[HSEsol+SOC] LaGa2Si2 in P-3m1: volume = 21 Å³ per atom
[r2SCAN+D3(BJ)] Mg6TeS5 in Cm: formation energy = -1.5 eV per atom
[r2SCAN+rVV10] Sc3Ir2Ni in Cmmm: volume = 16 Å³ per atom
[DFT-HSE06] ordered MgMnSi0.75Ge0.25 in I4mm, uniaxial [110] strain of +1.5% (remark: not the ground state; doubtful): volume = 18 Å³ per atom
[r2SCAN+rVV10] Ga3Al2P3Sb2 in R3m, on the lattice of Ga3Al2P3As2: theoretical bandgap = 0.2 eV
[r2SCAN-L] VTaNb in I4mm: formation energy = 0.0 eV per atom
[DFT (LDA)] Ga2AlBP4 in Amm2, uniaxial [010] strain of -1.5%: theoretical minimum vertical band gap = 0.919 eV
[DFT-r2SCAN] Ti4O2PSe in P-6m2: electronic density of states near the Fermi level (within about 0.2 eV) = 0.624 states/eV per atom
[DFT-PBEsol] ordered RuGe0.5Sn0.5 in P4/mmm: resistivity–mean free path product in the basal plane = 15.16 10⁻¹⁶ Ω m², product of resistivity and electron mean free path along the c direction = 18.22 10⁻¹⁶ Ω m²
[DFT-HSE06] AuSi in Immm, keeping the CuSi lattice: electronic density of states near the Fermi level (within about 0.2 eV) = 0.158 states/eV per atom, average v_F = 9.284 10⁵ m/s
[DFT-PBEsol] In4Ga2As3Sb3 in P3m1, uniaxial [1-100] strain of -0.5% (remark: without LO-TO splitting): top zone-centre optical mode = 241 cm⁻¹
[DFT-PBEsol] Co2PdPt5 in I4/mmm: lowest zone-center optical phonon frequency (negative if imaginary) = 60.99 cm⁻¹
[DFT-r2SCAN] Cu5Sn in P2/m: electronic density of states near the Fermi level (within about 0.4 eV) = 0.267 states/eV per atom, highest Gamma-point phonon wavenumber of the calculated cell = 234.5 cm⁻¹
[SOGGA] δ-AuSn in P63/mmc, +0.5% uniaxial strain along [11-20] (remark: doubtful: the k-mesh, or the interpolation on it, may be too coarse): strain energy E_s = -0.012 meV per atom, longitudinal stress in uniaxial tension (+) or compression (−) = 0.085 GPa
[DFT-PBEsol] TaVGa in Imma, +1% biaxial strain parallel to (100), zero out-of-plane strain: electronic density of states near the Fermi level (within about 0.2 eV) = 0.753 states/eV per atom, strain energy E_s = 4.148 meV per atom, ⟨σ_∥⟩ (tension positive) = 4.385 GPa
[TASK] LaPtSbO6 in P312, -0.8% biaxial strain in the (0001) plane: theoretical minimum vertical band gap = 3.210 eV